Simulation summary

| Crystal | Symmetry | System | Theory | Remark | Formation energy [eV] |
|---|---|---|---|---|---|
| Hf3TaS7Se | #156 | neutral sulfur vacancy (VS) (site 4 of 7), 36-atom cell, from the pure elements | HSE06+D3(BJ) | doubtful: it includes the strain energy of another functional's geometry | 2.91 |
| TaMoCo4 | C2/m | neutral Mo-on-Co antisite (site 1 of 3), 36-atom cell, from the pure elements | DFT-PBEsol | doubtful: it relaxed to a cell whose proportions differ from the given one's by over 8% | 0.55 |
| BaLaPd2Sb2 | P-3m1 | neutral Ba-on-La antisite, 24-atom cell, from the pure elements | DFT-HSE06 | doubtful: it includes the strain energy of another functional's geometry | 1.37 |
| Ti2PtNiCu2Al2 | #115 | neutral titanium-on-nickel antisite (TiNi), 32-atom cell, from the pure elements | DFT-PBEsol | - | 2.04 |
| GaAl3PAs3 | P3m1 | neutral As vacancy (next to 3 Al and 1 Ga), 32-atom cell, from the pure elements | DFT-PBEsol | - | 3.58 |
| KBaCoH6 | #216 | neutral hydrogen self-interstitial (H_i), 36-atom cell, from the pure elements | PET-OMat-S (machine-learned potential) | - | 0.81 |
| Rb4KH5 | R-3m | neutral K interstitial, 40-atom cell, from the pure elements | DFT-r2SCAN | - | 2.44 |
| SrY2Al9 | #166 | neutral yttrium self-interstitial (Y_i), 48-atom cell, from the pure elements | DFT-r2SCAN | - | 3.02 |
| TaSSe | - | neutral sulfur vacancy (VS) in a sheet, 36-atom cell, from the pure elements | PET-MAD-S 1.6 (machine-learned potential) | - | 3.00 |
| Rh3Pt | P63/mmc | neutral Rh-on-Pt antisite, 24-atom cell, Pt-rich | SevenNet-l3i5 (machine-learned potential) | - | 0.07 |
| Zr4InGeN2 | #187 | neutral indium vacancy (VIn), 32-atom cell, from the pure elements | DFT-PBEsol | doubtful | 2.72 |
| HfNi7As2 | #139 | neutral hafnium vacancy (VHf), 50-atom cell, from the pure elements | DFT-PBEsol | - | 4.13 |